Simulation summary

## GaSb (space group F-43m) doped with 5.5×10²⁰ cm⁻³ Te occupying 3.12% of the Sb sublattice, periodically repeated neutral dopants, r2SCAN+rVV10 lattice constants of the pristine host, site symmetry -43m
DFT (r2SCAN) results
remark: not checked against measurements
mean radius R<sub>1</sub> of the first coordination shell of Te: 2.739 Å
deviation of the tellurium position from the ideal site: 0.00 Å
mean radius R<sub>1</sub> of the replaced atom's first coordination shell in the dopant-free host: 2.643 Å